Simulation summary

formula & case & method & remark & ¹⁷⁷Hf HFC principal value A$_{ii}$ (lowest in magnitude) [MHz] & principal component of A(¹⁷⁷Hf) with the second-largest magnitude [MHz] & hafnium-177 hyperfine interaction tensor eigenvalue farthest from zero [MHz] \\
\hline
monoclinic hafnia & In-N pair (InHf–NO), charge -1, spin 1/2, on the O site with 3 Hf at a mean 2.08 Å, about C1 symmetry, nucleus: Hf with 6 O at 2.04 to 2.25 Å and 1 N at 2.16 Å, 2.16 Å from the atom with the most spin & hybrid DFT (HSE06) & this charge is never the stable one; the isotropic part lacks core polarization & -22.3 & -22.9 & -24.5 \\